Ca2PtIn8 (P4/mmm, tetragonal)
functional: r²SCAN
atomic volume: 24.4 Å³ per atom

Zr2AuIn (P4/mmm, tetragonal)
functional: r²SCAN
atomic volume: 20.5 Å³ per atom

CeSbBr6 (C2/m, monoclinic)
functional: r2SCAN+rVV10
atomic volume: 34.8 Å³ per atom

Co3Ru (P-6m2, hexagonal)
functional: r²SCAN
atomic volume: 11.6 Å³ per atom

Zn2MnPN4 (I-42m, tetragonal)
functional: r²SCAN
atomic volume: 10.7 Å³ per atom

WCr3Ir4 (I4/mmm, tetragonal)
functional: r²SCAN
atomic volume: 14.0 Å³ per atom

Na3MnTi2Te6 (C2/m, monoclinic)
functional: r2SCAN+rVV10
atomic volume: 26.8 Å³ per atom

Ni9Sb2As (P4/mmm, tetragonal)
functional: r²SCAN
atomic volume: 12.1 Å³ per atom

Cs2PtP2 (Cmcm, orthorhombic)
functional: r2SCAN+rVV10
atomic volume: 31.2 Å³ per atom

Rb3Dy2TmS6 (C2/m, monoclinic)
functional: r2SCAN+rVV10
atomic volume: 26.6 Å³ per atom

La7Ru3 (Pnma, orthorhombic)
functional: r²SCAN
atomic volume: 29.8 Å³ per atom

NaTi3S6 (R-3, rhombohedral)
functional: r²SCAN
atomic volume: 21.5 Å³ per atom

CaNiCrO(PO4)2 (Pnma, orthorhombic)
functional: r2SCAN+U
atomic volume: 11.8 Å³ per atom

V2AtCl5 (Pm, monoclinic)
functional: r2SCAN+U+rVV10
atomic volume: 27.1 Å³ per atom

Ba3EuBr4F4 (P4mm)
functional: r2SCAN+rVV10
atomic volume: 24.0 Å³ per atom

Ti2AuZn2 (P4/mbm)
functional: r²SCAN
atomic volume: 15.8 Å³ per atom